Computed values

SrCa2Ti2O7 (Cmc21) by r2SCAN meta-GGA → atomic volume 12.2 Å^3/atom
rhombohedral Gd4PdTe4 (R3m, rhombohedral) by r2SCAN meta-GGA → site magnetic moment (max.) 7.14 Bohr magnetons, magnetisation μ0M 0.00 T, unsigned degree of spin polarisation at EF 24 %, energy of the lowest non-ferromagnetic order relative to the ferromagnetic state -39 meV per magnetic atom